Calculated properties

Compound & System & Theory & Mean Zn charge state from Bader partitioning, positive for electron loss [e] & Mean Mg charge state from Bader partitioning, positive for electron loss [e] & Mean S charge state from Bader partitioning, positive for electron loss [e] \\
\hline
zinc blende ZnS with Mg on 50% of the cation sites & stress-free, one quasi-random Zn24Mg24S48 cell & r²SCAN+rVV10 & 0.97 & 1.67 & -1.32 \\